r2SCAN+rVV10 run on (110)-oriented GaP surface, otherwise free of adsorbates, reaction CH3* + H* → CH4(g) (recombinative desorption) at two bonded surface atoms (Ga-CH3 and P-H), 1.25 nm² supercell (remark: charges from the smooth valence density) finished: net charge on the reacting P atom from Bader analysis of the transition state = -0.72 e, net charge on the reacting Ga atom from Bader analysis of the transition state = 0.95 e, net charge on the reacting H atom from Bader analysis of the transition state = 0.06 e, net charge on the reacting C atom from Bader analysis of the transition state = -0.42 e